Simulation summary

Calculations on Pnnm InS(101) on P63mc GaN(10-10) with r2SCAN+rVV10 with HSE06 band edges yield a valence-band offset (InS minus GaN) of 0.967 eV and a conduction-band offset (InS minus GaN) of -0.345 eV.
Calculations on ZnF₂(101)/Te₂SO₇(110) with r2SCAN+rVV10 with HSE06 band edges yield a valence-band offset (ZnF₂ minus Te₂SO₇) of -1.74 eV and a conduction-band offset (ZnF₂ minus Te₂SO₇) of -0.408 eV.